We ran HSE06@PBE on Zn3O2S (100) (No. 44) (7.0-Å-thick slab) and found that its ionization potential is 7.31 eV.

We ran vdW-DF-cx on the (001) surface of rutile SnO2 (P42/mnm) (4.8 Å film) and found that its ionization potential is 6.10 eV. Measurements on SnO2 (P42/mnm) find an ionisation energy of 8.6 eV.

We ran PBE on SrFe2As2 (101) (No. 139) (3.8-Å-thick slab) (remark: doubtful) and found that its ionization potential is 4.44 eV.

We ran r2SCAN on the neutral oxygen vacancy (V_O) in a sheet of PbO (36-atom simulation cell) and found that its ionization potential is 3.31 eV.

We ran PBEsol on CoAlO3 (0001) (No. 148) (8.6-Å-thick slab) and found that its ionization potential is 6.75 eV.

We ran PBE0@PBE on the (10-10) surface of w-BN (P63mc) (4.4 Å film) and found that its ionization potential is 6.94 eV.

When wurtzite InP (11-20) (No. 186) (8.3-Å-thick slab) is calculated with PBE, the ionization potential is 5.37 eV. In experiments on InP (F-43m), the ionisation energy is 5.7 eV (photoemission threshold).

We ran PBE on the (11-20) surface of HfZr2S6 (P-3m1) (7.0 Å film) and found that its ionization potential is 5.29 eV.